Computed values

Q: What does DFT-r2SCAN give for an O atom (bonded to 2 In and 1 Ga; 3.83 Å from the defect) at interstitial H (charge +1; as a hydroxyl; nearest metals Ga at 2.4 Å, Ga at 2.5 Å, Ga at 3.2 Å, Ga at 3.2 Å and In at 3.5 Å) in In-Ga-Zn oxide (amorphous, 2:3:1 metal atomic ratio) (remark: such values missed their lab check; a learned potential made the glass; includes a lasting rearrangement of the glass)?
A: The nuclear quadrupole coupling constant C_Q of ¹⁷O is 4.61 MHz and the ηQ is 0.58.